Formula  Case  Method  Remark  Energy of the substitutional Ge above the most stable state of Ge there [eV]  Energy of the pair of substitutional Ge and a vacancy on Cu sites above the most stable state of Ge there [eV]
migration of germanium in the plane of the coincidence interface between Cu(111) and the N-terminated (111) face of TiN  4:3 coincidence cell, rotation angle 30°, TiN strained by -2.4% and -2.4%  r²SCAN  this method missed its lab check; an idealized interface  0.00  0.03